{"compound": "spinel CdCr2S4", "space_group": "Fd-3m", "system": "neutral Cr-on-Cd antisite, 28-atom cell", "method": "AM05", "net magnetic moment of the simulation cell (spin only) [μB]": 28, "largest atomic spin magnetic moment [μB]": 3.739}
{"compound": "NiO8ICl", "space_group": "#146", "system": "2D slab, 1L", "method": "rVV10", "remark": "doubtful", "ionization potential (IP) [eV]": 8.20}
{"compound": "B2 HfCo", "method": "DFT-PBEsol", "remark": "doubtful", "magnetization M [Bohr magnetons per atom]": 0.37}
{"compound": "PdSeS", "space_group": "#29", "method": "DFT-r2SCAN", "remark": "doubtful", "mean density of states in a window of roughly ±0.4 eV centred on EF [states/eV per atom]": 0.134}
{"compound": "Si3Ge3N8", "space_group": "#9", "system": "O(N) defect (site 4 of 8), 1-in-16 replacement", "method": "PBEsol+D3", "net magnetic moment of the simulation cell (spin only) [μB]": 1, "largest atomic spin magnetic moment [μB]": 0.422}
{"compound": "Al2SeS", "space_group": "#160", "system": "2D slab, 2L", "method": "PBE+D3(BJ)", "remark": "doubtful", "ionization potential (IP) [eV]": 5.84}
{"compound": "Mo4SeS3Te4", "system": "Ta substituting for Mo (next to 2 S, 1 Se and 3 Te) in a sheet, 1 in 16", "method": "DFT (LDA)", "remark": "doubtful", "ionization potential (IP) [eV]": 5.79}
{"compound": "Hf2Ti4C3N3", "space_group": "P1", "system": "neutral H interstitial, 24-atom cell, from the pure elements", "method": "DFT-PBEsol", "energy of formation [eV]": 1.19}
{"compound": "chalcopyrite BeSnP2", "system": "(110) surface plane, 3.8-Å-thick slab", "method": "DFT-PBEsol", "mean nearest-neighbour distance [Å]": 2.190, "distance between the top and bottom atomic planes of the slab [Å]": 2.374, "shortest interatomic distance [Å]": 2.090}
{"compound": "Zn4S3Se", "space_group": "#156", "method": "DFT-HSE06", "calculated widest gap in the density of states around EF [eV]": 3.024, "calculated highest occupied to lowest unoccupied eigenvalue gap [eV]": 3.024}
{"compound": "PdNiGe2", "space_group": "#31", "system": "(100) surface plane, 3.6-Å-thick slab", "method": "DFT-PBE", "surface energy per unit area [J/m²]": 0.99}
{"compound": "Ga2PBi", "space_group": "#160", "method": "MACE-MPA-0 (machine-learned potential)", "volume per atom [Å3/atom]": 26.8}
{"compound": "Ni2Au2In3Sn3", "space_group": "#156", "method": "DFT-PBE", "mean density of states in a window of roughly ±0.4 eV centred on EF [states/eV per atom]": 0.344}
{"compound": "PtPdSi2", "space_group": "#31", "system": "(100) surface plane, 7.1-Å-thick slab", "method": "vdW-DF-cx", "calculated band gap [eV]": 0.00}
{"compound": "Pt2InAs", "space_group": "#31", "system": "(100) surface plane, 5.5-Å-thick slab", "method": "DFT (LDA)", "surface energy per unit area [J/m²]": 1.37}
{"compound": "HfZr2CN2", "space_group": "#107", "method": "SevenNet-l3i5 (machine-learned potential)", "lowest Γ-point phonon frequency excluding acoustic modes (imaginary reported as negative) [cm^-1]": 117.2}